Simulation summary

With MEAM (force field), we obtain for the (010) surface plane of Co-Cu compound CoCu7 (P21/m) (d_slab = 6.2 Å) a γ_surf of 1.5 J m⁻².
Calculations on the (110) surface plane of Ga2SiS (I-42d) (d_slab = 7.8 Å) with HISS (remark: doubtful: it includes the strain energy of another functional's geometry) yield a γ_surf of 0.8 J m⁻².
Calculations on the (100) surface plane of Ba2MgS2I2 (I4/mmm) (d_slab = 7.4 Å) with PET-MAD-S 1.6 (machine-learned potential) yield a γ_surf of 0.5 J m⁻².
Calculations on the (001) surface plane of barium phosphide (Ba2P) (Fd-3m) (d_slab = 16.4 Å) with WC (remark: doubtful: it includes the strain energy of another functional's geometry) yield a γ_surf of 0.5 J m⁻².